otherwise adsorbate-free GaSb(110) surface, reaction AsH2C(CH3)3(g) + Cl* → AsHC(CH3)3* + HCl(g) (exchange with a surface group; the molecule's H atom bonds to the surface group's Cl atom, and the rest of the molecule stays on the surface) at a surface Ga atom, H adsorbed on a neighbouring Sb atom, 1.58 nm² slab cell by RPBE//r2SCAN+rVV10 (remark: not checked against measurements) → activation barrier (from the adsorbed state) 1.08 eV, transition-state energy (relative to the separated reactants) 0.87 eV, reverse barrier (from the adsorbed products) 0.05 eV, overall barrier (largest rise from any state to a later one, desorption included) 1.08 eV
elementary reaction Al(CH3)2ClF(ads) + ZrF3(ads) → Zr(CH3)F3(ads) + Al(CH3)ClF(ads) on the Al-terminated (110) surface of ZrAl3 (D0_23) by RPBE//rev-vdW-DF2 (remark: the saddle is only one stage's, and another may be higher; the barrier may be too low, as DFT didn't follow the whole path; DFT didn't follow the whole path) → activation barrier from the separately adsorbed reactants 1.18 eV
OSG (SiCOH) with one methyl group per three Si atoms (modeled as Si30C10O55H30), reaction Si-CH3 + CH3OH → Si-OCH3 + CH4 of one molecule with one Si-CH3 bond, 1.84 Å bond selected for a low-energy activated complex, first shell of 3 O and 1 C for the attacked Si, 3 H and 1 Si for the leaving C, Si–C–neighbor angles 110°, 111°, 112° by PBE0-D3(BJ) on r2SCAN+rVV10 geometries (remark: the same calculation in r2SCAN+rVV10 missed its lab check on reaction energies; the glass is a bond-switching model) → reaction energy (from the free gas and the empty glass, with the by-product removed to the gas, negative if favourable) -1.25 eV
a-Al2O3-coated a-InGa3Zn2O8, O atom (bonded to 1 H at 0.97 Å, 1 Zn at 2.01 Å and 1 Sn at 2.02 Å; bonded to the added H and Sn; 1.5 Å into the amorphous InGa3Zn2O8 from the interface) at Sn on Ga's site with added H (charge +2; 0.6 Å into the amorphous InGa3Zn2O8 from the interface) in a stack by r2SCAN ΔSCF on HSE06 geometries (remark: atoms' shifts narrowly missed their lab check; one small model of the interface; includes a wider rearrangement of the stack; an unsure alignment) → core-level O 1s binding-energy shift (relative to the same atom without the defect) 1.46 eV
Ga2O3 in the amorphous state, Ga atom (bonded to 5 O; 3.36 Å from the defect) at interstitial H (charge -1; as H on metal; nearest metals Ga at 1.5 Å, Ga at 2.5 Å, Ga at 2.8 Å, Ga at 3.2 Å and Ga at 3.4 Å) by r2SCAN (remark: such values missed their lab check; a learned potential made the glass; usually not the lowest form at this charge) → quadrupole coupling C_Q of ⁷¹Ga -28.3 MHz, field-gradient asymmetry η 0.62
one H atom on free-standing monolayer h-BN with a six-atom hole (one ring) whose 6 rim atoms each carry one H, at the maximum of the minimum-energy path through the sheet by r2SCAN+rVV10 (remark: a lower path may be missing; changing places with one of the sheet's atoms may be far easier; changing places with one of the sheet's atoms is probably far easier) → net spin moment 1 μB
hydroxylated (0001) surface of wurtzite ZnO with 5.6 bridging OH groups per nm², surface Zn atom (bonded to 3 O, and to O of the adsorbate; 1.4 Å below the adsorbate-free surface's top heavy atom; one of 2 alike) beside the adsorbed product of the step OH* + HCOOH → O2CH* + H2O, at a coverage of 0.92/nm² by HSE06 ΔSCF on r2SCAN+rVV10 geometries (remark: the slab has an unscreened polarization field; the slab's own field lowers the top's lines by roughly 0.2 eV against the substrate's; its calibration, in a metal, may not carry over; the product may have lower forms) → core-level Zn 2p3/2 binding energy (from the vacuum level of the adsorbate-free surface, calibrated to one measured line) 1024.31 eV
the reaction Al(CH3)2Cl* → Al(CH3)2* + Cl* on Al-terminated Al3Ti(110) precovered with 6.4 I per nm², 1.4 nm² cell by RPBE//rev-vdW-DF2 (remark: the surface itself rearranges; the layer rearranges into a lower form than its reference; an adsorbed state may be short-lived; the layer has a lower arrangement that the search missed; the saddle has no imaginary mode on a rigid slab; counts from the reactant's rearranged layer; the top may be too high, as its layer is in a higher form than the reactant's; the reactant is unbound in this method, so this means little) → activation barrier from the adsorbed reactant 0.94 eV
HZO (Pc), La_Zr-Sr_Hf complex, polar orthorhombic phase, Hf and Zr in alternate (001) planes, charge 0, spin 1/2, about C1 symmetry, nucleus: La with 8 O at 2.20 to 2.91 Å, part of the defect, 4.7 Å from the atom with the most spin by DD-PBE0 on HSE06 geometries (remark: the defect's images may have set the spin's place) → net spin on the atom (in its Voronoi cell) 0.007 electrons
isolated tantalum adatom on the (111) surface of copper subjected to 3% tensile biaxial strain by transition-state theory on PBEsol with r2SCAN+rVV10's prefactor (remark: not checked against measurements; only a scale, as the barrier is under 3 kT) → rate per path of hopping in the easiest direction (25 °C) 1.5e+11 s⁻¹, rate per path of hopping in the easiest direction (100 °C) 2.6e+11 s⁻¹, rate per path of hopping in the easiest direction (250 °C) 4.8e+11 s⁻¹, rate per path of hopping in the easiest direction (400 °C) 6.7e+11 s⁻¹
β-Si3N4(0001) functionalized with NH2 at 6.0/nm² and NH at 6.0/nm², band of the wag of NH2 bonded to Hf and Si (one mode per cell) at the reacting site after the step N-H* + Hf(NEtMe)4 → N-Hf(NEtMe)3* + HNEtMe, 1.5 nm² per periodic cell by r2SCAN+rVV10 (remark: not checked against measurements; the product may have lower forms) → infrared intensity (per cell, field normal to the surface) 27 km/mol
disilicon dinitride oxide (Cmc21), Sc_Si defect, charge +1, spin 1, about C1 symmetry, nucleus: O with 2 Si at 1.61 to 1.64 Å, 2.64 Å from the atom with the most spin by HSE06 → net p spin on the atom (in its PAW sphere) 0.023 electrons